DFT results

compound	space group	theory	remark	V/N [A^3/atom]
LiBiTi2O6	P4mm	SevenNet-0 (machine-learned potential)	-	13.4
Cd1 S1 Se2 Zn2	I-4m2, tetragonal	PBEsol+D3(BJ)	-	22.3
Fe2Co4AlGaC2	I4/mmm	HSE06	doubtful	11.4
Ga4P3As	P3m1	r2SCAN	-	20.9
ordered V<sub>2</sub>Se<sub>0.75</sub>S<sub>0.25</sub>	I4mm, tetragonal	vdW-DF3-opt1	-	15.2
YNaSTe	Cmmm	r2SCAN-L	-	26.1
Mo2Ti3Mn	R-3m	r2SCAN	-	15.2
Be4 In1 Ir1	F-43m, cubic	LDA	-	10.3